the reaction CH3CH2OH* → CH2CH2OH* + H* on Mo(110) precovered with 5.3 Br per nm², 1.12 nm² cell | RPBE//rev-vdW-DF2 | change in transition-state energy from the clean surface, with both energies relative to the gas: 0.71 eV